Crystal & Symmetry & Functional & Mean atomic volume [A^3/atom] \\
\hline
Sn3Se2S4 & P-3m1 & r2SCAN & 25.9 \\
tetragonal ThCoB & P4/nmm, No. 129 & r2SCAN & 16.3 \\
tetragonal PmTl6In & P4/mmm, No. 123 & r2SCAN & 28.5 \\
trigonal LiYSe2 & P3m1, No. 156 & r2SCAN+rVV10 & 23.7 \\
tetragonal PaSb2 & P4/nmm, No. 129 & r2SCAN+rVV10 & 27.0 \\
orthorhombic BaMg2RhH8 & Pmmm, No. 47 & PBEsol & 11.1 \\
rhombohedral Ba2CuO2F & R-3m, No. 166 & r2SCAN & 21.5 \\
orthorhombic OsAsP & Pmn2_1, No. 31 & vdW-DF3-opt2 & 16.0 \\